Task: estimate the r2SCAN+rVV10+SOC result for a substitutional Ag impurity at the Ta site (11-fold site) in Si3Ta5 (space group Fmmm) (substituted fraction x = 1/20) (remark: doubtful: it includes the strain energy of another functional's geometry).
Answer: substitution energy 2.87 eV

Q: What does DFT-PBEsol give for the (100) surface of Pb2CdSSe2 (space group Imm2) (10.3 Å film)?
A: The surface energy σ is 0.58 J/m^2.